Computed values

CaLa2Cu2O6 (space group I4/mmm), (101) surface, 3.7 Å film by HSEsol => theoretical electronic band gap 0.00 eV
fluorite-type gold dialuminide(311) surface, 16.3 Å thick film by DFT (PBEsol) => theoretical electronic band gap 0.00 eV [experiment: bulk AuAl2 (Fm-3m): band gap 0 eV (a metal, no gap)]
Ca4MgTe5(11-20) surface (space group R-3m), 6.6 Å thick film by DFT (r2SCAN) => theoretical electronic band gap 1.31 eV
Cu4Al(010) surface (space group P2_1/m), 8.3 Å thick film by DFT (LDA) => theoretical electronic band gap 0.00 eV